PET-MAD-S 1.6 (machine-learned potential) predicts that rhombohedral Na2Hg2CaBi2 (space group R-3m) has a lowest ω_opt(Γ) (< 0 if imaginary) of 29.95 cm⁻¹.

DFT (PBEsol) predicts that orthorhombic Nb11Mo (space group Immm) has a lowest ω_opt(Γ) (< 0 if imaginary) of 118.8 cm⁻¹.

r2SCAN meta-GGA gives tetragonal ordered HgTe0.5S0.5 (space group P4/mmm) a lowest ω_opt(Γ) (< 0 if imaginary) of -31.26 cm⁻¹.

MACE-MPA-0+D3(BJ) (machine-learned potential) gives tetragonal La2ScAlO6 (space group I4/m) a lowest ω_opt(Γ) (< 0 if imaginary) of -119.2 cm⁻¹.

GAM gives trigonal NaAg2TlSe2 (space group P-3m1) a lowest ω_opt(Γ) (< 0 if imaginary) of 20.56 cm⁻¹.

PET-MAD-S 1.6 (machine-learned potential) predicts that monoclinic ZnPtAg3 (space group Cm) has a lowest ω_opt(Γ) (< 0 if imaginary) of 66.79 cm⁻¹.

PET-OMAD-S (machine-learned potential) predicts that monoclinic YInC3N6 (space group Cm) has a lowest ω_opt(Γ) (< 0 if imaginary) of 93.70 cm⁻¹.

SevenNet-0 (machine-learned potential) predicts that hexagonal Sc6CoSe2 (space group P-62m) has a lowest ω_opt(Γ) (< 0 if imaginary) of 68.63 cm⁻¹.

HSE06 hybrid DFT gives hexagonal Hf6ZnBi2 (space group P-62m) a lowest ω_opt(Γ) (< 0 if imaginary) of 76.57 cm⁻¹.

PET-OMat-S (machine-learned potential) gives Zr2Co4MgZn (space group Amm2) a lowest ω_opt(Γ) (< 0 if imaginary) of 122.6 cm⁻¹.

PET-OMat-S (machine-learned potential) gives tetragonal Pb2SnCd2Se5 (space group I4mm) a lowest ω_opt(Γ) (< 0 if imaginary) of -36.14 cm⁻¹.

MACE-MPA-0 (machine-learned potential) predicts that trigonal GaAl2P3 (space group P3m1) (+1.6% uniaxial strain along [0001]) has a lowest ω_opt(Γ) (< 0 if imaginary) of 84.17 cm⁻¹.

PET-OMat-S (machine-learned potential) predicts that rhombohedral CsRhS2 (space group R-3m) has a lowest ω_opt(Γ) (< 0 if imaginary) of 60.01 cm⁻¹.

DFT (PBEsol) predicts that CrPt2 (space group Immm) (remark: not the ground state; doubtful) has a lowest ω_opt(Γ) (< 0 if imaginary) of 111.0 cm⁻¹.

PET-OMAD-S (machine-learned potential) predicts that InB5N3P3 (space group Cm) has a lowest ω_opt(Γ) (< 0 if imaginary) of 37.28 cm⁻¹.

HISS+SOC predicts that rhombohedral BaTl2Se2O8 (space group R-3m) has a lowest ω_opt(Γ) (< 0 if imaginary) of -36.68 cm⁻¹.